{"compound": "Mg4HgS5", "space_group": "Cmc21", "system": "temperature: 300", "method": "Boltzmann equation in r²SCAN", "directionally averaged lattice thermal conductivity κ_L at 300 K from the r2SCAN phonon BTE [W m⁻¹ K⁻¹]": 3.62, "lattice thermal conductivity along the least conductive direction at 300 K (BTE, r2SCAN) [W m⁻¹ K⁻¹]": 2.38, "anisotropy factor κ_lat(max)/κ_lat(min) at T = 300 K from the BTE with the r2SCAN meta-GGA": 2.18, "mode-averaged phonon linewidth normalized by frequency at 300 K with the r2SCAN meta-GGA [%]": 1.6, "off-diagonal share of κ_lat at 300 K with the r2SCAN meta-GGA [%]": 8.36}
{"compound": "ZnCu2SiTe2S2", "space_group": "P1, No. 1", "system": "temperature: 300", "method": "Boltzmann equation in r²SCAN+rVV10", "directionally averaged lattice thermal conductivity κ_L at 300 K from the r2SCAN phonon BTE [W m⁻¹ K⁻¹]": 6.11, "lattice thermal conductivity along the least conductive direction at 300 K (dispersion-corrected r2SCAN) [W m⁻¹ K⁻¹]": 5.67, "κ_L,max/κ_L,min (r2SCAN+vdW, 300 K)": 1.15, "r2SCAN+vdW average phonon linewidth-to-frequency ratio at 300 K [%]": 2.1, "fraction of the phonon thermal conductivity carried by interband tunneling at 300 K (r2SCAN BTE) [%]": 1.17}
{"compound": "SnZrO4", "space_group": "P2/c, No. 13", "system": "temperature: 300", "method": "Boltzmann equation in r²SCAN", "directionally averaged lattice thermal conductivity κ_L at 300 K from the r2SCAN phonon BTE [W m⁻¹ K⁻¹]": 12.58, "lattice thermal conductivity along the least conductive direction at 300 K (BTE, r2SCAN) [W m⁻¹ K⁻¹]": 10.33, "anisotropy factor κ_lat(max)/κ_lat(min) at T = 300 K from the BTE with the r2SCAN meta-GGA": 1.40, "mode-averaged phonon linewidth normalized by frequency at 300 K with the r2SCAN meta-GGA [%]": 1.3, "fraction of the phonon thermal conductivity carried by interband tunneling at 300 K (r2SCAN BTE) [%]": 3.00}
{"compound": "ordered Mg0.25Hg0.25Zn0.5S", "space_group": "I-4, No. 82", "system": "temperature: 300, grain: 20", "method": "Boltzmann equation in r²SCAN", "directionally averaged lattice thermal conductivity κ_L at 300 K from the r2SCAN phonon BTE [W m⁻¹ K⁻¹]": 3.25, "lattice thermal conductivity along the least conductive direction at 300 K (BTE, r2SCAN) [W m⁻¹ K⁻¹]": 3.10, "anisotropy factor κ_lat(max)/κ_lat(min) at T = 300 K from the BTE with the r2SCAN meta-GGA": 1.07, "r2SCAN Boltzmann-equation mean phonon linewidth relative to frequency at 300 K [%]": 1.92, "fraction of the phonon thermal conductivity carried by interband tunneling at 300 K (r2SCAN BTE) [%]": 3.53, "r2SCAN orientationally averaged lattice thermal conductivity κ_lat for 20 nm grains at 300 K [W m⁻¹ K⁻¹]": 1.11}
{"compound": "CaGaO4B", "space_group": "Ccc2, No. 37", "system": "temperature: 300, grain: 20", "method": "Boltzmann equation in r²SCAN", "directionally averaged lattice thermal conductivity κ_L at 300 K from the r2SCAN phonon BTE [W m⁻¹ K⁻¹]": 3.44, "lattice thermal conductivity along the least conductive direction at 300 K (BTE, r2SCAN) [W m⁻¹ K⁻¹]": 2.95, "anisotropy factor κ_lat(max)/κ_lat(min) at T = 300 K from the BTE with the r2SCAN meta-GGA": 1.38, "r2SCAN Boltzmann-equation mean phonon linewidth relative to frequency at 300 K [%]": 2.52, "fraction of the phonon thermal conductivity carried by interband tunneling at 300 K (r2SCAN BTE) [%]": 13.80, "κ_l,avg at T = 300 K and grain size d = 20 nm from r²SCAN Boltzmann transport calculations [W m⁻¹ K⁻¹]": 1.65}
{"compound": "InMgCuTe3", "space_group": "Cc, No. 9", "system": "temperature: 300, grain: 20", "method": "Boltzmann equation in r²SCAN", "directionally averaged lattice thermal conductivity κ_L at 300 K from the r2SCAN phonon BTE [W m⁻¹ K⁻¹]": 5.44, "lattice thermal conductivity along the least conductive direction at 300 K (BTE, r2SCAN) [W m⁻¹ K⁻¹]": 4.90, "anisotropy factor κ_lat(max)/κ_lat(min) at T = 300 K from the BTE with the r2SCAN meta-GGA": 1.18, "r2SCAN Boltzmann-equation mean phonon linewidth relative to frequency at 300 K [%]": 1.42, "fraction of the phonon thermal conductivity carried by interband tunneling at 300 K (r2SCAN BTE) [%]": 1.40, "r2SCAN orientationally averaged lattice thermal conductivity κ_lat for 20 nm grains at 300 K [W m⁻¹ K⁻¹]": 1.32}
{"compound": "ordered Mg0.5Cd0.5SnP2", "space_group": "I-4, No. 82", "system": "temperature: 300", "method": "Boltzmann equation in r²SCAN+rVV10", "directionally averaged lattice thermal conductivity κ_L at 300 K from the r2SCAN phonon BTE [W m⁻¹ K⁻¹]": 14.51, "lattice thermal conductivity along the least conductive direction at 300 K (BTE, r2SCAN) [W m⁻¹ K⁻¹]": 14.50, "anisotropy factor κ_lat(max)/κ_lat(min) at T = 300 K from the BTE with the r2SCAN meta-GGA": 1.00, "r2SCAN Boltzmann-equation mean phonon linewidth relative to frequency at 300 K [%]": 0.60, "fraction of the phonon thermal conductivity carried by interband tunneling at 300 K (r2SCAN BTE) [%]": 0.00}
{"compound": "Si2Se", "space_group": "P21212", "system": "temperature: 300", "method": "Boltzmann equation in r²SCAN+rVV10", "directionally averaged lattice thermal conductivity κ_L at 300 K from the r2SCAN phonon BTE [W m⁻¹ K⁻¹]": 12.09, "lattice thermal conductivity along the least conductive direction at 300 K (dispersion-corrected r2SCAN) [W m⁻¹ K⁻¹]": 2.21, "anisotropy factor κ_lat(max)/κ_lat(min) at T = 300 K from the BTE with the r2SCAN meta-GGA": 9.84, "r2SCAN+vdW average phonon linewidth-to-frequency ratio at 300 K [%]": 0.8, "fraction of the phonon thermal conductivity carried by interband tunneling at 300 K (r2SCAN BTE) [%]": 0.51}
{"compound": "SnZnCuAgTe4", "space_group": "I-4, No. 82", "system": "temperature: 300", "method": "Boltzmann equation in r²SCAN", "directionally averaged lattice thermal conductivity κ_L at 300 K from the r2SCAN phonon BTE [W m⁻¹ K⁻¹]": 3.52, "lattice thermal conductivity along the least conductive direction at 300 K (BTE, r2SCAN) [W m⁻¹ K⁻¹]": 3.36, "anisotropy factor κ_lat(max)/κ_lat(min) at T = 300 K from the BTE with the r2SCAN meta-GGA": 1.07, "mode-averaged phonon linewidth normalized by frequency at 300 K with the r2SCAN meta-GGA [%]": 2.3}
{"compound": "MgCdO2", "space_group": "Pna21", "system": "temperature: 300", "method": "Boltzmann equation in r²SCAN", "directionally averaged lattice thermal conductivity κ_L at 300 K from the r2SCAN phonon BTE [W m⁻¹ K⁻¹]": 10.97, "lattice thermal conductivity along the least conductive direction at 300 K (BTE, r2SCAN) [W m⁻¹ K⁻¹]": 10.24, "anisotropy factor κ_lat(max)/κ_lat(min) at T = 300 K from the BTE with the r2SCAN meta-GGA": 1.21, "r2SCAN Boltzmann-equation mean phonon linewidth relative to frequency at 300 K [%]": 1.01, "fraction of the phonon thermal conductivity carried by interband tunneling at 300 K (r2SCAN BTE) [%]": 1.56}
{"compound": "MgCdSe2", "space_group": "Pna21", "system": "temperature: 300", "method": "Boltzmann equation in r²SCAN", "directionally averaged lattice thermal conductivity κ_L at 300 K from the r2SCAN phonon BTE [W m⁻¹ K⁻¹]": 4.77, "lattice thermal conductivity along the least conductive direction at 300 K (BTE, r2SCAN) [W m⁻¹ K⁻¹]": 4.44, "anisotropy factor κ_lat(max)/κ_lat(min) at T = 300 K from the BTE with the r2SCAN meta-GGA": 1.18, "mode-averaged phonon linewidth normalized by frequency at 300 K with the r2SCAN meta-GGA [%]": 1.1}
{"compound": "ordered Mg0.75Zn0.25Te", "space_group": "I-42m, No. 121", "system": "temperature: 300", "method": "Boltzmann equation in r²SCAN+rVV10", "directionally averaged lattice thermal conductivity κ_L at 300 K from the r2SCAN phonon BTE [W m⁻¹ K⁻¹]": 11.00, "lattice thermal conductivity along the least conductive direction at 300 K (BTE, r2SCAN) [W m⁻¹ K⁻¹]": 10.84, "anisotropy factor κ_lat(max)/κ_lat(min) at T = 300 K from the BTE with the r2SCAN meta-GGA": 1.02, "r2SCAN Boltzmann-equation mean phonon linewidth relative to frequency at 300 K [%]": 0.95, "fraction of the phonon thermal conductivity carried by interband tunneling at 300 K (r2SCAN BTE) [%]": 0.87}
{"compound": "InCuSiS4", "space_group": "I-4, No. 82", "system": "temperature: 300", "method": "Boltzmann equation in r²SCAN", "directionally averaged lattice thermal conductivity κ_L at 300 K from the r2SCAN phonon BTE [W m⁻¹ K⁻¹]": 7.72, "lattice thermal conductivity along the least conductive direction at 300 K (BTE, r2SCAN) [W m⁻¹ K⁻¹]": 6.80, "anisotropy factor κ_lat(max)/κ_lat(min) at T = 300 K from the BTE with the r2SCAN meta-GGA": 1.40, "mode-averaged phonon linewidth normalized by frequency at 300 K with the r2SCAN meta-GGA [%]": 2.9}
{"compound": "Zn2GeS4", "space_group": "I-4, No. 82", "system": "temperature: 300, grain: 20", "method": "Boltzmann equation in r²SCAN", "directionally averaged lattice thermal conductivity κ_L at 300 K from the r2SCAN phonon BTE [W m⁻¹ K⁻¹]": 11.06, "lattice thermal conductivity along the least conductive direction at 300 K (BTE, r2SCAN) [W m⁻¹ K⁻¹]": 10.39, "anisotropy factor κ_lat(max)/κ_lat(min) at T = 300 K from the BTE with the r2SCAN meta-GGA": 1.10, "r2SCAN Boltzmann-equation mean phonon linewidth relative to frequency at 300 K [%]": 0.95, "fraction of the phonon thermal conductivity carried by interband tunneling at 300 K (r2SCAN BTE) [%]": 0.65, "r2SCAN orientationally averaged lattice thermal conductivity κ_lat for 20 nm grains at 300 K [W m⁻¹ K⁻¹]": 2.39}
{"compound": "CuZnGaSe3", "space_group": "Cm", "system": "temperature: 300", "method": "Boltzmann equation in r²SCAN+rVV10", "directionally averaged lattice thermal conductivity κ_L at 300 K from the r2SCAN phonon BTE [W m⁻¹ K⁻¹]": 8.97, "lattice thermal conductivity along the least conductive direction at 300 K (BTE, r2SCAN) [W m⁻¹ K⁻¹]": 8.52, "anisotropy factor κ_lat(max)/κ_lat(min) at T = 300 K from the BTE with the r2SCAN meta-GGA": 1.11, "r2SCAN Boltzmann-equation mean phonon linewidth relative to frequency at 300 K [%]": 1.79, "fraction of the phonon thermal conductivity carried by interband tunneling at 300 K (r2SCAN BTE) [%]": 1.19}
{"compound": "antifluorite distrontium silicide", "system": "temperature: 300", "method": "Boltzmann equation in r²SCAN", "directionally averaged lattice thermal conductivity κ_L at 300 K from the r2SCAN phonon BTE [W m⁻¹ K⁻¹]": 6.89, "lattice thermal conductivity along the least conductive direction at 300 K (BTE, r2SCAN) [W m⁻¹ K⁻¹]": 6.89, "anisotropy factor κ_lat(max)/κ_lat(min) at T = 300 K from the BTE with the r2SCAN meta-GGA": 1.00, "r2SCAN Boltzmann-equation mean phonon linewidth relative to frequency at 300 K [%]": 2.31, "fraction of the phonon thermal conductivity carried by interband tunneling at 300 K (r2SCAN BTE) [%]": 2.05}